Calculated properties

Formula & Space group & System & Functional & Average Fermi velocity [×10⁵ m/s] \\
\hline
Ca3Ag8 & Im-3m, #229 & cell and coordinates from the r²SCAN meta-GGA & r²SCAN+SOC & 5.79 \\